Task: estimate the r²SCAN+D4 result for Y2O2CN2 (P-3m1).
Answer: field gradient Vzz at N 1.50 10²¹ V/m², asymmetry η of the gradient at N 0.00 and frequency of ¹⁴N's highest NQR line 0.557 MHz